DFT results

| crystal | space group | system | theory | remark | result |
|---|---|---|---|---|---|
| wurtzite AlN | P63mc | Be on Al's site next to S on N's site, charge +1, spin 1/2, about Cs symmetry, nucleus: Al with 4 N at 1.89 to 1.90 Å, 1.9 Å from the atom with the most spin | DD-PBE0 on HSE06 geometries | - | quadrupole coupling constant C_Q(²⁷Al) 3.35 MHz; net spin within the atom's Voronoi cell -0.004 electrons |
| beta-Si₃N₄ | - | Hg on the Si site, charge +1, spin 3/2, about C1 symmetry, nucleus: Si with 4 N at 1.71 to 1.74 Å, 1.74 Å from the atom with the most spin, the lower in isotropic coupling's size of 2 such | DD-PBE0 on HSE06 geometries | the ground state is unsure | net spin within the atom's Voronoi cell 0.005 electrons |
| gaseous Cr(C6H6)(CO)3 | - | name: (benzene)tricarbonylchromium | ωB97X-D3(BJ) | - | min. Cr-C distance (centre to ligand) 1.853 Å; longest center-to-ligand Cr–C distance 2.192 Å; bond angle ∠(C–Cr–C) 89 °; C-Cr-C6H6 angle 126 degrees |
| otherwise H-covered Si(110) | - | band of the As-H stretch of AsH2 bonded to Ge (one mode per cell) at the reacting site after the step AsH3(g) → AsH2* + H* (at two bonded surface atoms (bare Ge and bare Ge)), 1.3 nm² cell | rev-vdW-DF2 | the product may have lower forms | average length of the bonds undergoing the stretching vibration 1.530 Å |
| interstitial H in amorphous In-Ga-Mg oxide (In:Ga:Mg = 1:1:1) | - | mean over 4 sites with 2 In around the site, Fermi level at the conduction band minimum, against ½H2 | HSE06 | a learned potential made the glass; not checked against measurements | formation energy E_f of the -1 charge state (-1 state restricted to the hydride) 0.76 eV |
| C | Fd-3m | Al on C's site next to a vacancy of C, charge -2, spin 1/2, about C2h symmetry, nucleus: C with 3 C at 1.50 to 1.52 Å and 1 Al at 2.02 Å, with the most spin, mean of 4 alike | HSE06 | - | smallest-magnitude principal value of the ¹³C hyperfine tensor 58.8 MHz; ¹³C hyperfine principal value A_2 (intermediate in magnitude) 59.4 MHz; A(¹³C) principal value (largest in magnitude) 122 MHz; core contribution to A_iso(¹³C) -23.4 MHz |
| reaction Al(MeCp)(CH3)2* → Al(MeCp)(CH3)* + CH3* on Al-terminated D023-ZrAl3(110) | - | - | harmonic transition-state theory on rev-vdW-DF2 | this method missed its lab check on barriers; no saddle was found on the path | log10 of the forward rate constant in s⁻¹ at 200 °C 13.0; log10 of the forward rate constant in s⁻¹ at 300 °C 13.0; log10 of the forward rate constant in s⁻¹ at 400 °C 13.1; common logarithm of the rate constant of the back reaction in s⁻¹ per site, at 300 °C and unit coverages 10.8; log10 of the probability of reaction per surface impingement from the gas at 300 °C 0.0 |
| an extra La atom in amorphous In2O3 | - | charge +3, Fermi level at mid-gap, mean over cells' lowest sites | r2SCAN | not checked against measurements; a learned potential made the glass | solution energy with bulk lanthanum as the reference state -8.37 eV; solution energy relative to an isolated La atom -12.30 eV |